| Compound | Symmetry | Method | Volume per atom [Å³/atom] |
|---|---|---|---|
| Ba$_{2}$TiSnO$_{6}$ | Fm$\bar{3}$m | r2SCAN | 13.4 |